[Cd(CH2N5)2(H2O)4] in water, distorted octahedral, singlet, ligand bound by 2 ring N; ligand, in any protonation state: 5-aminotetrazolate by ωB97M-V/SMD//B3LYP-D4 with no outer waters => Cd–ligand Wiberg bond order (ring N donor) 0.20, WBI_min(Cd–OH2) 0.07, maximum Cd–OH₂ Wiberg bond index 0.08